{"compound": "fluorinated (001) surface of monoclinic HfO2 with a bridging F coverage of 7.6 nm⁻²", "system": "Br atom (bonded to H, and to Hf of the surface) of intact adsorbed HBr, coverage 0.95 per nm²", "method": "r2SCAN+rVV10", "remark": "one of several forms of this termination; the surface is metastable, as it has a lower form; at best metastable, as a reacted form is lower", "bond distance R(Br–H) [Å]": 1.43, "adsorbate–substrate bond distance d(Br–Hf) [Å]": 3.03, "height h above the top non-H atom of the adsorbate-free slab [Å]": 1.6}